First-principles data

Compound, Space group, Theory, Remark, Result
CuPt5, P-62m, r²SCAN, -, theoretical energy gap 0.00 eV
BaSrH2N2, Amm2, GGA-PBEsol, doubtful, ε(0) 19.9